Calculated properties

Ga2Al2SbAs3 in Fmm2, +5.4% shear strain between [001] and [010] | WC | reciprocal of the direction-averaged inverse hole effective mass 0.128 m0